First-principles data

DFT-r2SCAN gives Lu8Si4O19(O2) (space group P1, no. 1) a shear elastic modulus of 65 GPa and a modulus of elasticity in tension of 166 GPa.
DFT-r2SCAN predicts that As2O5Te (space group C2/c, no. 15) has a magnetization M of 0.0 Bohr magnetons per atom.
DFT-r2SCAN predicts that the Cr2C(100) surface (space group Pnnm, no. 58) has a workfunction of 3.7 eV.
r2SCAN+rVV10 predicts that Rb2SnTe5 (space group I4/mcm, no. 140) (elements: metals) has a minimum anti-site pair energy of 1.45 eV.
G0W0@r2SCAN predicts that Li2MgO2 (space group P63/mmc, no. 194) has a computed G₀W₀ quasiparticle band gap of 6.77 eV.
r2SCAN+D4 predicts that Zr2Te2I (space group P-3m1, no. 164) has a magnetization M of 0.0 Bohr magnetons per atom.
DFT-r2SCAN predicts that MgInI3 (space group Cmcm, no. 63) has a D_calc of 4.76 g/cm³, a decomposition energy ΔE_d (compound minus competing phases) of 29 meV/atom and a cohesive energy per atom of 2.50 eV per atom.
DFT-r2SCAN predicts that PdBe (space group Pnma, no. 62) has a D_calc of 8.59 g/cm³, a decomposition energy ΔE_d (compound minus competing phases) of -43 meV/atom, a cohesive energy per atom of 4.53 eV per atom and a density of states at the Fermi energy of 0.11 per eV per atom. Experimentally, PdBe (Pm-3m) has a density of 8.54 g/cm³ (X-ray density).
DFT-PBEsol gives Zr5Ag2H8 (space group I4/mmm, no. 139) an average volume per atom of 11 Å3/atom.
DFT-r2SCAN gives Pb4ZnBeSi4O14 (space group P-4, no. 81) (remark: without LO-TO splitting) a highest-frequency Γ mode without LO–TO splitting of 1031 cm-1.
DFT-r2SCAN predicts that PtHf8As4Te8 (space group R-3m, no. 166) has a ΔH_f of -1.0 eV per atom.
DFT-r2SCAN gives neutral V_O in K3Na9BiNb3O16 (space group R3m, no. 160) a total magnetic moment change ΔM upon vacancy formation of 0.00 Bohr magnetons.
DFT-r2SCAN gives ThSi2-type BaGe2 (space group I41/amd, no. 141) a shear elastic modulus of 22 GPa and a modulus of elasticity in tension of 58 GPa.
r2SCAN+rVV10 gives ZnTi2O2(AsO4)2 (space group P21/c, no. 14) a magnetization M of 0.0 Bohr magnetons per atom.
r2SCAN+rVV10 gives GaRuO4 (space group P21/c, no. 14) a shear elastic modulus of 94 GPa and a modulus of elasticity in tension of 249 GPa.
DFT-r2SCAN gives the Y2Re3Ir(10-11) surface (space group R-3m, no. 166) a surface energy per unit area of 2.2 J/m2.
RPBE predicts that the Co2Ni7Si3(113) surface (space group P4/mmm, no. 123) has a RPBE-calculated carbon adsorption energy ΔE_C* of 2.04 eV, a RPBE-calculated oxygen adsorption energy ΔE_O* of -0.06 eV and a DFT-RPBE ΔΔE_ads(C − O) of 2.10 eV.
DFT-r2SCAN gives V3Cu4 (space group I4/mmm, no. 139) a ΔH_f of 0.0 eV per atom.
DFT-r2SCAN predicts that the HfNb4C3NH(10-1) surface (space group Cm, no. 8) has a surface energy per unit area of 2.2 J/m2.
the study of doping limits (r2SCAN, against HSE06's band edges) predicts that LiAuO2 (space group P42/mmc) has a p-type doping limit above the VBM of 0.36 eV, an n-type Fermi-level limit below E_C of -0.15 eV and a lower of the n-type and p-type doping limits of -0.15 eV.
DFT-r2SCAN gives Lu4Rh7Ge6 (space group Im-3m, no. 229) a D_calc of 10.94 g/cm³, a decomposition energy ΔE_d (compound minus competing phases) of -75 meV/atom, a cohesive energy per atom of 5.63 eV per atom and a density of states at the Fermi energy of 0.44 per eV per atom.
r2SCAN+rVV10 predicts that the NiSn3As4(111) surface (space group I-42m, no. 121) (spin-paired calculation) has a surface energy per unit area of 0.7 J/m2.
DFT-r2SCAN gives Na5TlO4 (space group Pbca, no. 61) a r2SCAN electronic dielectric constant of 3.34.
DFT-r2SCAN predicts that LaZn3As3 (space group P-3m1, no. 164) has a ΔH_f of -0.7 eV per atom.